Calculated properties

wurtzite GaN (space group P63mc), Li on Ga's site next to Sc on Ga's site, charge -1, spin 1/2, about C1 symmetry, nucleus: Li with 4 N at 1.95 to 2.36 Å, part of the defect, 2.36 Å from the atom with the most spin by r²SCAN on HSE06 geometries -> isotropic ⁷Li hyperfine coupling a -7.64 MHz, axial ⁷Li hyperfine coupling b (A∥ = a + 2b) 2.45 MHz, quadrupole coupling eQVzz/h of ⁷Li -0.36 MHz, net spin on the atom (in its Voronoi cell) 0.018 electrons
β-Ga2O3 (space group C2/m), Li on Ga's site next to interstitial H, charge +1, spin 1, on the Ga site with 4 O at a mean 1.84 Å, about Cs symmetry, nucleus: Li with 4 O at 1.84 to 1.96 Å and 1 H at 2.11 Å, part of the defect, 1.88 Å from the atom with the most spin by HSE06 -> isotropic ⁷Li hyperfine coupling a -3.57 MHz, axial ⁷Li hyperfine coupling b (A∥ = a + 2b) 1.54 MHz, quadrupole coupling eQVzz/h of ⁷Li 0.18 MHz, net spin on the atom (in its Voronoi cell) -0.006 electrons, net s spin on the atom (in its PAW sphere) -0.001 electrons, net p spin on the atom (in its PAW sphere) -0.002 electrons
sapphire (aluminum oxide), Li(Al) defect, charge -1, spin 1/2, about C1 symmetry, nucleus: Li with 5 O at 1.83 to 2.23 Å, part of the defect, 2.41 Å from the atom with the most spin by r²SCAN on HSE06 geometries -> isotropic ⁷Li hyperfine coupling a -1.90 MHz, axial ⁷Li hyperfine coupling b (A∥ = a + 2b) 1.57 MHz, quadrupole coupling eQVzz/h of ⁷Li -0.16 MHz, net spin on the atom (in its Voronoi cell) 0.000 electrons
wurtzite aluminum nitride (space group P6₃mc, hexagonal), Li(Al) defect, charge 0, spin 1, about Cs symmetry, nucleus: Li with 4 N at 1.90 to 2.29 Å, part of the defect, 2.2 Å from the atom with the most spin by HSE06 -> isotropic ⁷Li hyperfine coupling a -8.42 MHz, axial ⁷Li hyperfine coupling b (A∥ = a + 2b) -1.48 MHz, quadrupole coupling eQVzz/h of ⁷Li 0.43 MHz, field-gradient asymmetry η 0.38, net spin on the atom (in its Voronoi cell) 0.061 electrons, net s spin on the atom (in its PAW sphere) -0.002 electrons
wurtzite zinc(II) oxide, Ag(Zn)–Li(Zn), charge 0, spin 1, about Cs symmetry, nucleus: Li with 4 O at 1.94 to 2.05 Å, part of the defect, 3.36 Å from the atom with the most spin by PBEsol on HSE06 geometries -> isotropic ⁷Li hyperfine coupling a -0.47 MHz, axial ⁷Li hyperfine coupling b (A∥ = a + 2b) 0.72 MHz, quadrupole coupling eQVzz/h of ⁷Li -0.08 MHz, net spin on the atom (in its Voronoi cell) 0.001 electrons